DFT results

crystal, space group, case, functional, remark, result
beta-Si3N4, P63/m, "O on N's site next to P on Si's site, charge -2, on the N site with 3 Si at 1.73 Å", r2SCAN, such values missed their lab check, "initial-state chemical shift of the nitrogen 1s binding energy for one atom 3.5 Å from the centre of the defect, referenced to the perfect lattice -0.75 eV; initial-state chemical shift of the nitrogen 1s binding energy for one atom 4.1 Å from the centre of the defect, referenced to the perfect lattice -0.69 eV; N 1s binding energy shift from the defect-free crystal in the initial-state approximation, for one atom 4.2 Å from the defect centre (lower value of 2 site types at this distance) -1.17 eV; initial-state N 1s core-level binding energy shift relative to the pristine crystal for an atom 4.2 Å from the defect center (higher value of 2 inequivalent site types at that distance) -0.73 eV; initial-state chemical shift of the nitrogen 1s binding energy for one atom 4.3 Å from the centre of the defect, referenced to the perfect lattice -0.82 eV"
wurtzite GaN, P63mc, "F on N's site next to O on N's site, charge +1", r2SCAN, such values missed their lab check, "initial-state chemical shift of the nitrogen 1s binding energy for one atom 3.4 Å from the centre of the defect, referenced to the perfect lattice 0.58 eV; initial-state chemical shift of the nitrogen 1s binding energy for one atom 3.5 Å from the centre of the defect, referenced to the perfect lattice 0.58 eV; initial-state chemical shift of the N 1s binding energy with respect to the defect-free host, averaged over 2 atoms located 4.0 Å from the center of the defect 0.33 eV; initial-state chemical shift of the N 1s binding energy with respect to the defect-free host, averaged over 2 atoms located 4.4 Å from the center of the defect 0.34 eV; initial-state chemical shift of the nitrogen 1s binding energy for one atom 4.9 Å from the centre of the defect, referenced to the perfect lattice 0.36 eV"
wurtzite AlN, P6_3mc, "Al on the N site, charge +2", r2SCAN, such values missed their lab check, "initial-state chemical shift of the nitrogen 1s binding energy for one atom 3.5 Å from the centre of the defect, referenced to the perfect lattice 0.81 eV; initial-state chemical shift of the nitrogen 1s binding energy for one atom 4.5 Å from the centre of the defect, referenced to the perfect lattice 1.93 eV"